Calculated properties

crystal	symmetry	system	functional	remark	formation energy from the elements [eV atom⁻¹]	experiment
2H-tungsten telluride	No. 194	-	optB86b-vdW	-	-0.05	WTe2 (Pmn21): formation enthalpy -38 kJ/mol (single crystal, 298.15 K, fluorine combustion calorimetry)
hexagonal diplatinum silicide	-	-	LDA	doubtful: it includes the strain energy of another functional's geometry	-0.65	Pt2Si (I4/mmm): formation enthalpy -213 kJ/mol (298 K)
cubic Ag4AuCu7Sn4	No. 215	-	PET-OMat-S (machine-learned potential)	-	0.04	-
trigonal BInNP	No. 156	-	MACE-MPA-0 (machine-learned potential)	-	-0.10	-
orthorhombic CuNiO4	No. 74	-	GGA-PBE	doubtful: it includes the strain energy of another functional's geometry	-0.37	-
zinc-blende GaAs	F-43m	-	SCAN	doubtful: it includes the strain energy of another functional's geometry	-0.37	formation enthalpy -17 kcal/mol (298 K)
Hf3SnS6Se2	-	sheet	GGA-PBEsol	-	-1.20	-
Co2NiSi6	P-3m1	-	GGA-PBEsol	-	-0.57	-